Computed values

[ωB97X-D3(BJ)] gaseous Rh(CO)3(NO)⁻, doublet, anion of: tricarbonyl(nitrosyl)rhodium: largest C-Rh-N angle = 125 degrees